DFT (r2SCAN) run on InGaZnO₄ in the amorphous state, O atom (bonded to 1 In, 1 Ga and 1 Zn; to 1 In, 1 Ga and 2 Zn without the defect; 3.66 Å from the defect) at an O vacancy (charge +2; the missing O was bonded to 1 Ga and 2 Zn; nearest metals Zn at 1.9 Å, Ga at 2.1 Å, Zn at 2.6 Å, Zn at 2.8 Å and Zn at 3.3 Å) (remark: such values missed their lab check; a learned potential made the glass) finished: quadrupole coupling C_Q of ¹⁷O = 3.51 MHz, field-gradient asymmetry η = 0.54